KNaLiAs [P21/m] by r2SCAN => magnetic moment per atom 0.00 μB per atom
hexagonal Na4PtIn [P63/mmc] by r2SCAN => magnetic moment per atom 0.00 μB per atom
tetragonal Hf2TiIr3Bi2Sb [I-4m2] by r2SCAN => magnetic moment per atom 0.00 μB per atom
monoclinic ordered W0.5Mo0.5O3 [Pc] by r²SCAN+U => magnetic moment per atom 0.00 μB per atom
hexagonal Y4Sc3Mg [P-6m2] by PBEsol => magnetic moment per atom 0.00 μB per atom
epsilon-Bi2O3 [Pccn] by r²SCAN+rVV10 => magnetic moment per atom 0.00 μB per atom
tetragonal K3Sr2P [P4/nmm] by r2SCAN => magnetic moment per atom 0.00 μB per atom
orthorhombic PdU2S4 [Fdd2] by r2SCAN => magnetic moment per atom 0.57 μB per atom
PtGeIr2S4 [Cc] by r2SCAN => magnetic moment per atom 0.00 μB per atom
hexagonal Ti2Mo2CN3 [P63/mmc] by r2SCAN => magnetic moment per atom 0.00 μB per atom
trigonal RbNa2CoV2O8 [P-3m1] by r²SCAN+rVV10 => magnetic moment per atom 0.00 μB per atom
Ni2BeAl [Fm-3m] by r2SCAN => magnetic moment per atom 0.00 μB per atom
monoclinic Cr2N (dichromium nitride) [P21/c] by r2SCAN => magnetic moment per atom 0.00 μB per atom
rhombohedral CsCuO2 [R-3] by r²SCAN+U => magnetic moment per atom 0.00 μB per atom
orthorhombic NbZn2Ga [Cmcm] by r2SCAN => magnetic moment per atom 0.00 μB per atom
monoclinic Ca2YFe3O9 [P21/c] by r²SCAN+U => magnetic moment per atom 0.00 μB per atom
Mg13Ag12Al4Ge16 [I-43m] by PBEsol => magnetic moment per atom 0.00 μB per atom
monoclinic Be2Si3CN4 [C2] by HSE06 => magnetic moment per atom 0.00 μB per atom
orthorhombic Rb2Tl2HgMn5Te8 [Pba2] by r²SCAN+rVV10 => magnetic moment per atom 0.00 μB per atom
AlBN2 [I-42d] by r2SCAN => magnetic moment per atom 0.00 μB per atom
C11b niobium disilicide [I4/mmm] by r2SCAN => magnetic moment per atom 0.00 μB per atom
trigonal NaPrGeTeS2 [P3m1] by r²SCAN+rVV10 (remark: 4f moments left out) => magnetic moment per atom 0.00 μB per atom
Mn15WO32 [Fmmm] by r²SCAN+U (remark: the magnetic order is undecided) => magnetic moment per atom 0.06 μB per atom
rhombohedral Ra6IrPt [R3] by r2SCAN => magnetic moment per atom 0.00 μB per atom
Mg3GeSbN5 [P21] by r²SCAN+rVV10 => magnetic moment per atom 0.00 μB per atom
InN [Pbca] by r2SCAN => magnetic moment per atom 0.00 μB per atom
trigonal TiSeS [P3m1] by r²SCAN+rVV10 => magnetic moment per atom 0.00 μB per atom
orthorhombic Bi2Ti2O7 (bismuth pyrotitanate) [P212121] by r²SCANh => magnetic moment per atom 0.00 μB per atom
monoclinic In2Se3 (indium(III) selenide) [C2] by r²SCAN+rVV10 => magnetic moment per atom 0.00 μB per atom
tetragonal TiSiO4 (titanium orthosilicate) [I41/a] by r²SCAN+U => magnetic moment per atom 0.00 μB per atom
tetragonal Nb9O8N [P4/mmm] by r2SCAN => magnetic moment per atom 0.00 μB per atom
monoclinic YSiBrF4 [P21/m] by r2SCAN => magnetic moment per atom 0.00 μB per atom